Computed values

reaction Ru(chd)(CO)2* → Ru(chd)(CO)* + CO* on Ru(10-11), chd: 1,3-cyclohexadiene | harmonic transition-state theory on rev-vdW-DF2 (remark: this method missed its lab check on barriers; an adsorbate's ring lies on the surface, and has nearly left its metal; no saddle was found on the path) | log10 of the reverse rate coefficient in s⁻¹ per surface site at 300 °C, for unit coverages of the reacting species: 5.7
hydrogenation of the surface acac ligand to Hacac* by HCOOH*, leaving HCOO*, on Ir(100), Hacac: acetylacetone (enol), acac: acetylacetonate | harmonic transition-state theory on optB88-vdW//rev-vdW-DF2 (remark: the same calculation in rev-vdW-DF2 missed its lab check on barriers; the barrier may be too low, as DFT didn't follow the whole path) | log10 of the reverse rate coefficient in s⁻¹ per surface site at 300 °C, for unit coverages of the reacting species: 6.5
SiI3N(CH3)2(a) → SiI2N(CH3)2(a) + I(a) on the Si-terminated (110) face of Mo5Si3 | harmonic transition-state theory on RPBE//rev-vdW-DF2 (remark: no saddle was found on the path) | log10 of the reverse rate coefficient in s⁻¹ per surface site at 300 °C, for unit coverages of the reacting species: 4.2 | log10 of the reactive uptake coefficient per gas-surface collision at T = 300 °C: -8.1
CH3CH(CH2)CH3(ads) → CH3C(CH2)CH3(ads) + H(ads) on Al3Ta(110) (Al termination, Al precoverage 17.2 nm⁻²), lateral cell area: 1.4 nm² | harmonic transition-state theory on optB88-vdW//rev-vdW-DF2 (remark: the same calculation in rev-vdW-DF2 missed its lab check on clean surfaces' barriers) | log10 of the reverse rate coefficient in s⁻¹ per surface site at 300 °C, for unit coverages of the reacting species: 7.8
bond-breaking step CH3OH* → CH2OH* + H* on chlorine-precovered molybdenum (110), 5.3 Cl nm⁻², lateral cell area: 1.12 nm² | harmonic transition-state theory on r2SCAN+rVV10//rev-vdW-DF2 (remark: the same calculation in rev-vdW-DF2 missed its lab check on clean surfaces' barriers; the layer rearranges into a higher form than its reference, and a lower one may exist; the barrier may be too high, as the path starts above the reactants' lowest state) | log10 of the reverse rate coefficient in s⁻¹ per surface site at 300 °C, for unit coverages of the reacting species: 4.2
reaction TaH(NH3)Cp2* → Ta(NH3)Cp2* + H* on N-terminated ε-TaN(10-11) | harmonic transition-state theory on RPBE//rev-vdW-DF2 (remark: the barrier may be far too high, as the path may not begin at the reactant's lowest pose) | log10 of the reverse rate coefficient in s⁻¹ per surface site at 300 °C, for unit coverages of the reacting species: 4.1
the reaction Hf(CH3O)(MeCp)2(NH)* → Hf(MeCp)2(NH)* + CH3O* on Hf/N-terminated HfN(100) | harmonic transition-state theory on rev-vdW-DF2 (remark: this method missed its lab check on barriers; an adsorbate's ring lies on the surface, and has nearly left its metal; the barrier may be too low, as DFT didn't follow the whole path) | log10 of the reverse rate coefficient in s⁻¹ per surface site at 300 °C, for unit coverages of the reacting species: -2.9
the reaction SiH3Cl* → SiH3* + Cl* on Si-terminated Mo3Si(110) precovered with 7.4 Br per nm², 1.35 nm² cell | harmonic transition-state theory on r2SCAN+rVV10//rev-vdW-DF2 (remark: the same calculation in rev-vdW-DF2 missed its lab check on clean surfaces' barriers; the layer rearranges into a higher form than its reference, and a lower one may exist; an adsorbed state may be short-lived) | log10 of the reverse rate coefficient in s⁻¹ per surface site at 300 °C, for unit coverages of the reacting species: 11.3
reaction Ti(CH3)2Cp2* + H* → Ti(CH3)Cp2* + CH4* on Si/Ti-terminated C54-TiSi2(131) (axes a < b < c) | harmonic transition-state theory on optB88-vdW//rev-vdW-DF2 (remark: the same calculation in rev-vdW-DF2 missed its lab check on barriers; an adsorbate's ring lies on the surface, and has nearly left its metal; only an estimate, as no saddle converged) | log10 of the reverse rate coefficient in s⁻¹ per surface site at 300 °C, for unit coverages of the reacting species: -6.6
reaction Mo(cyclo[CCHCHCHCH])(Cp)* → Mo(Cp)* + cyclo[CCHCHCHCH]* on Mo/N-terminated β-Mo2N(001) | harmonic transition-state theory on RPBE//rev-vdW-DF2 (remark: the saddle has no imaginary mode on a rigid slab; the barrier may be too low, as DFT didn't follow the whole path; the barrier may be far too high, as the path may not begin at the reactant's lowest pose) | log10 of the reverse rate coefficient in s⁻¹ per surface site at 300 °C, for unit coverages of the reacting species: 1.2
the reaction Si3H8* → SiH3SiHSiH3* + H* on Ni-terminated δ-Ni2Si(100) (axes b < a < c) precovered with 2.9 CH2CHCH2 per nm², 1.05 nm² cell | harmonic transition-state theory on optB88-vdW//rev-vdW-DF2 (remark: the same calculation in rev-vdW-DF2 missed its lab check on clean surfaces' barriers; the layer rearranges into a higher form than its reference, and a lower one may exist; an adsorbate has partly split; an adsorbed state may be short-lived) | log10 of the reverse rate coefficient in s⁻¹ per surface site at 300 °C, for unit coverages of the reacting species: 10.0
SiHCl3* → SiCl3* + H* on F-precovered, Si-terminated tetragonal MoSi2(112) (16.9 F/nm²), lateral cell area: 1.24 nm² | harmonic transition-state theory on rev-vdW-DF2 (remark: this method missed its lab check on clean surfaces' barriers; the surface itself rearranges; the layer rearranges into a higher form than its reference, and a lower one may exist; the layer has a lower arrangement that the search missed; may include a further rebuilding of the surface; further bonds break past the saddle) | log10 of the reverse rate coefficient in s⁻¹ per surface site at 300 °C, for unit coverages of the reacting species: -6.5
the reaction Ti(NH3)CpCl3* → TiCpCl3* + NH3* on N/Ti-terminated TiN(100) | harmonic transition-state theory on optB88-vdW//rev-vdW-DF2 (remark: the same calculation in rev-vdW-DF2 missed its lab check on barriers; an adsorbed state has a lower form, perhaps behind a barrier) | log10 of the reverse rate coefficient in s⁻¹ per surface site at 300 °C, for unit coverages of the reacting species: 9.5
SiH3Cl* dissociation to SiH2Cl* and H* on the Co/Si-terminated CoSi(100) surface at a preadsorbed PF3 coverage of 4.3 nm⁻², lateral cell area: 1.17 nm² | harmonic transition-state theory on r2SCAN+rVV10//rev-vdW-DF2 (remark: the same calculation in rev-vdW-DF2 missed its lab check on clean surfaces' barriers; the slab's lower magnetic state isn't used) | log10 of the reverse rate coefficient in s⁻¹ per surface site at 300 °C, for unit coverages of the reacting species: 11.8 | log10 γ (reaction probability per gas-phase collision with the surface, no blocking by the layer, 300 °C): 0.0
N(CH3)2(ads) → CH3NCH2(ads) + H(ads) on NbSi2(10-12) (Si termination, Si precoverage 13.7 nm⁻²), lateral cell area: 1.53 nm² | harmonic transition-state theory on r2SCAN+rVV10//rev-vdW-DF2 (remark: the same calculation in rev-vdW-DF2 missed its lab check on clean surfaces' barriers; the surface itself rearranges; the layer rearranges into a lower form than its reference; the layer has a lower arrangement that the search missed) | log10 of the reverse rate coefficient in s⁻¹ per surface site at 300 °C, for unit coverages of the reacting species: 1.7
loss of the cyclo-CCHCHCHCH ligand from Rh(cyclo-CCHCHCHCH)(C2H4)2* to the Rh(100) surface, leaving Rh(C2H4)2* | harmonic transition-state theory on optB88-vdW//rev-vdW-DF2 (remark: the same calculation in rev-vdW-DF2 missed its lab check on barriers; the saddle has no imaginary mode on a rigid slab) | log10 of the reverse rate coefficient in s⁻¹ per surface site at 300 °C, for unit coverages of the reacting species: 9.3
reaction Al(CH3)3* → Al(CH3)2* + CH3* on Al/Ni-terminated NiAl(110) precovered with 3.0 (EtCp) per nm², lateral cell area: 1.64 nm² | harmonic transition-state theory on r2SCAN+rVV10//rev-vdW-DF2 (remark: the same calculation in rev-vdW-DF2 missed its lab check on clean surfaces' barriers; the saddle has no imaginary mode on a rigid slab; the layer rearranges into a higher form than its reference, and a lower one may exist) | log10 of the reverse rate coefficient in s⁻¹ per surface site at 300 °C, for unit coverages of the reacting species: 8.2
fragmentation of surface-bound Ni(CH3NC(CH3)NCH2) into adsorbed atomic nickel and adsorbed CH3NC(CH3)NCH2 on the aluminum-terminated Ni2Al3(10-11) facet | harmonic transition-state theory on rev-vdW-DF2 (remark: this method missed its lab check on barriers; the saddle has no imaginary mode on a rigid slab; a lower minimum than the products' lies just after the saddle) | log10 of the reverse rate coefficient in s⁻¹ per surface site at 300 °C, for unit coverages of the reacting species: 4.9
SiH2I2* → SiH2I* + I* step on CoSi2(111) with Si termination and 3.4 EtCp per nm² preadsorbed, lateral cell area: 1.49 nm² | harmonic transition-state theory on optB88-vdW//rev-vdW-DF2 (remark: the same calculation in rev-vdW-DF2 missed its lab check on clean surfaces' barriers; the layer rearranges into a higher form than its reference, and a lower one may exist; the layer has a lower arrangement that the search missed; a lower path may have been missed; no saddle, and the path may rise further) | log10 of the reverse rate coefficient in s⁻¹ per surface site at 300 °C, for unit coverages of the reacting species: -11.6